First-principles data

As measured, TaB2 (AlB2 type, P6/mmm) has a density of 12.6 g/cm³ (X-ray). As measured, TaB2 (P6/mmm) has a cohesive energy of 502.9 kcal/mol, or 7.269 eV per atom (derived from formation enthalpy at 298 K). With DFT-PBE, we obtain for tantalum diboride (TaB2) [R-3m] a ρ_calc of 11.41 g/cm^3, an energy relative to the most stable decomposition products of -43 meV atom⁻¹, a cohesive energy per atom of 7.54 eV atom⁻¹ and a density of states at the Fermi level of 0.10 per eV per atom.

Calculations on LaPt5 [P6/mmm] with DFT-PBE yield a ρ_calc of 16.20 g/cm^3, an energy relative to the most stable decomposition products of -94 meV atom⁻¹, a cohesive energy per atom of 6.08 eV atom⁻¹ and a density of states at the Fermi level of 0.72 per eV per atom.

With DFT-PBE, we obtain for Li2EuSiS4 [I-42m] a ρ_calc of 3.31 g/cm^3 and a cohesive energy per atom of 4.11 eV atom⁻¹.

With DFT (r2SCAN), we obtain for Ca2AlSi2 [P4/mbm] a ρ_calc of 2.52 g/cm^3, a cohesive energy per atom of 3.87 eV atom⁻¹ and a density of states at the Fermi level of 0.418 per eV per atom.

With DFT (r2SCAN), we obtain for FeCo6Cu [Fm-3m] a ρ_calc of 8.89 g/cm^3, an energy relative to the most stable decomposition products of 120 meV atom⁻¹, a cohesive energy per atom of 4.55 eV atom⁻¹ and a density of states at the Fermi level of 0.77 per eV per atom.

Experiment gives LaCoO3 (R-3c) a density of 7280 kg/m³ (298 K, from lattice constants). With r2SCAN+U, we obtain for LaCoO3 [C2/c] a ρ_calc of 7.12 g/cm^3.

With DFT (r2SCAN), we obtain for Na3ScIr2O9 [P-3m1] a ρ_calc of 6.01 g/cm^3 and a cohesive energy per atom of 4.72 eV atom⁻¹.

Calculations on Ba7Mn2O9 [P-1] with r2SCAN+U yield a ρ_calc of 5.84 g/cm^3.

With DFT-PBE, we obtain for Cs2AgFeF6 [Fm-3m] a ρ_calc of 4.94 g/cm^3, an energy relative to the most stable decomposition products of -5 meV atom⁻¹ and a cohesive energy per atom of 3.83 eV atom⁻¹.

With r2SCAN+rVV10, we obtain for NbSe2Cl2 [C2/m] a ρ_calc of 4.57 g/cm^3, an energy relative to the most stable decomposition products of -8 meV atom⁻¹ and a cohesive energy per atom of 4.12 eV atom⁻¹.

With r2SCAN+rVV10, we obtain for Bi6Mg3Te2Br8 [P-1] a ρ_calc of 6.14 g/cm^3 and a cohesive energy per atom of 2.90 eV atom⁻¹.

Calculations on RuTa3S6 [P6_322] with DFT (r2SCAN) yield a ρ_calc of 8.10 g/cm^3, an energy relative to the most stable decomposition products of 9 meV atom⁻¹, a cohesive energy per atom of 5.93 eV atom⁻¹ and a density of states at the Fermi level of 0.36 per eV per atom.

Calculations on MgGaSbTe [R3m] with r2SCAN+rVV10 yield a ρ_calc of 4.60 g/cm^3, an energy relative to the most stable decomposition products of 84 meV atom⁻¹ and a cohesive energy per atom of 3.07 eV atom⁻¹.

With DFT (r2SCAN), we obtain for LiTaO2 [R3m] a ρ_calc of 9.52 g/cm^3, an energy relative to the most stable decomposition products of 26 meV atom⁻¹ and a cohesive energy per atom of 6.36 eV atom⁻¹.

Calculations on Fe3Ga3O6(BO3)2 [P2_1/m] with DFT (r2SCAN) yield a ρ_calc of 4.81 g/cm^3, an energy relative to the most stable decomposition products of 34 meV atom⁻¹ and a cohesive energy per atom of 5.48 eV atom⁻¹.

Calculations on bismuth selenochloride (BiSeCl) [Pnma] with DFT-PBE yield a ρ_calc of 5.59 g/cm^3, an energy relative to the most stable decomposition products of 19 meV atom⁻¹ and a cohesive energy per atom of 2.87 eV atom⁻¹.

Calculations on Ca4OCl6 [R3] with DFT-PBE yield a ρ_calc of 2.27 g/cm^3, an energy relative to the most stable decomposition products of 38 meV atom⁻¹ and a cohesive energy per atom of 4.26 eV atom⁻¹.

Calculations on α-technetium trichloride with r2SCAN+rVV10 yield a ρ_calc of 3.39 g/cm^3, an energy relative to the most stable decomposition products of -9 meV atom⁻¹ and a cohesive energy per atom of 3.63 eV atom⁻¹.

Experiment gives Mo3P (I-42m) a density of 9.087 g/cm³ (X-ray). With DFT (r2SCAN), we obtain for Mo3P [I-42m] a ρ_calc of 9.16 g/cm^3, an energy relative to the most stable decomposition products of -2 meV atom⁻¹, a cohesive energy per atom of 5.43 eV atom⁻¹ and a density of states at the Fermi level of 0.70 per eV per atom.

Calculations on NaGeReO6 [P312] with DFT (r2SCAN) yield a ρ_calc of 5.62 g/cm^3, an energy relative to the most stable decomposition products of 194 meV atom⁻¹ and a cohesive energy per atom of 5.02 eV atom⁻¹.

With DFT (r2SCAN), we obtain for KLiMoO4 [Cc] a ρ_calc of 2.89 g/cm^3, an energy relative to the most stable decomposition products of -5 meV atom⁻¹ and a cohesive energy per atom of 5.08 eV atom⁻¹.

With DFT-PBE, we obtain for Cr3Re [Pm-3n] a ρ_calc of 11.20 g/cm^3, a cohesive energy per atom of 5.00 eV atom⁻¹ and a density of states at the Fermi level of 1.15 per eV per atom.

Calculations on ZnMn3O6 [R3] with r2SCAN+U yield a ρ_calc of 5.40 g/cm^3 and an energy relative to the most stable decomposition products of 26 meV atom⁻¹.

Calculations on KY2CuS4 [Cmcm] with DFT (r2SCAN) yield a ρ_calc of 3.73 g/cm^3, an energy relative to the most stable decomposition products of -23 meV atom⁻¹ and a cohesive energy per atom of 5.03 eV atom⁻¹.